Calculated properties

Q: What does revTPSS give for Ca₂TiReO₆ (calcium titanium rhenium oxide) in Fm3̄m?
A: The density of states N(E) averaged over approximately EF ± 0.2 eV is 0.407 states/eV per atom.

Task: estimate the r²SCAN result for Ge₅C₃ in R3m (pressurized to 2 GPa).
Answer: density of states N(E) averaged over approximately EF ± 0.2 eV 0.279 states/eV per atom

Task: estimate the GGA-PBEsol result for NiCu₃ intermetallic in I4/mmm.
Answer: density of states N(E) averaged over approximately EF ± 0.2 eV 0.478 states/eV per atom and mean carrier speed at the Fermi energy 5.443 10⁵ m/s

Task: estimate the GGA-PBE result for CuSn in Pm-3m.
Answer: density of states N(E) averaged over approximately EF ± 0.2 eV 0.403 states/eV per atom and mean carrier speed at the Fermi energy 12.14 10⁵ m/s

Task: estimate the LDA result for GaInNSb in Pmc2₁ (-1% [001] uniaxial strain).
Answer: density of states N(E) averaged over approximately EF ± 0.2 eV 0.123 states/eV per atom, total energy per atom referenced to zero strain 0.766 meV per atom and tension-positive uniaxial stress -1.212 GPa

Task: estimate the GGA-PBEsol result for CoCuSi₂ (cobalt copper silicide) in Pmc2₁ (+2% biaxial (001) strain at constant perpendicular cell length).
Answer: density of states N(E) averaged over approximately EF ± 0.2 eV 0.324 states/eV per atom, total energy per atom referenced to zero strain 10.52 meV per atom and mean biaxial stress (tension positive) 6.402 GPa

Task: estimate the GGA-PBE result for TiTaAl₆ intermetallic in C2/m.
Answer: density of states N(E) averaged over approximately EF ± 0.2 eV 0.310 states/eV per atom

Task: estimate the GGA-PBEsol result for Si5C4Ge in Cm (+0.5% uniaxial strain along [100]).
Answer: density of states N(E) averaged over approximately EF ± 0.2 eV 0.108 states/eV per atom, total energy per atom referenced to zero strain 0.238 meV per atom and tension-positive uniaxial stress 1.691 GPa

Task: estimate the RPBE result for NiSi₂ (nickel silicide) in Fm3̄m (-1.2% [001] uniaxial strain).
Answer: density of states N(E) averaged over approximately EF ± 0.2 eV 0.306 states/eV per atom, mean carrier speed at the Fermi energy 6.836 10⁵ m/s, total energy per atom referenced to zero strain 0.470 meV per atom and tension-positive uniaxial stress -0.835 GPa

Task: estimate the WC result for CoNiAu₂Sn₄ intermetallic in C2/m.
Answer: density of states N(E) averaged over approximately EF ± 0.2 eV 0.544 states/eV per atom, VRH shear modulus G 42.89 GPa, aggregate Young's modulus Y (VRH) 115.0 GPa, ν (Hill average) 0.341, speed of sound (longitudinal, polycrystalline) 4.098 km s⁻¹ and shear sound speed (polycrystalline) 2.014 km s⁻¹

Task: estimate the r²SCAN result for PtTe in R-3m (+1.5% biaxial strain in the (0001) plane).
Answer: density of states N(E) averaged over approximately EF ± 0.2 eV 0.470 states/eV per atom and mean carrier speed at the Fermi energy 7.982 10⁵ m/s

Task: estimate the GGA-PBE result for TiAl₂ intermetallic in Cmmm (+1% [010] uniaxial strain).
Answer: density of states N(E) averaged over approximately EF ± 0.2 eV 0.451 states/eV per atom, total energy per atom referenced to zero strain 0.872 meV per atom and tension-positive uniaxial stress 1.765 GPa

Task: estimate the RPBE result for NiAl₅ intermetallic in C2/m.
Answer: density of states N(E) averaged over approximately EF ± 0.2 eV 0.383 states/eV per atom

Q: What does r²SCAN give for MnCrC₂ (manganese chromium carbide) in Amm2?
A: The density of states N(E) averaged over approximately EF ± 0.2 eV is 0.433 states/eV per atom and the mean carrier speed at the Fermi energy is 3.844 10⁵ m/s.

Q: What does GGA-PBEsol give for ErYInCd intermetallic in F4̄3m?
A: The density of states N(E) averaged over approximately EF ± 0.2 eV is 2.000 states/eV per atom, the mean carrier speed at the Fermi energy is 1.332 10⁵ m/s, the spin polarisation of the electronic states near the Fermi level is -64.68 % and the largest atomic spin magnetic moment is 2.434 μ_B.

Q: What does GGA-PBEsol give for ordered Sn₀.₂₅Ge₀.₇₅ in R3m (-1.5% [112̄0] uniaxial strain)?
A: The density of states N(E) averaged over approximately EF ± 0.2 eV is 0.065 states/eV per atom, the total energy per atom referenced to zero strain is 1.625 meV per atom and the tension-positive uniaxial stress is -1.343 GPa.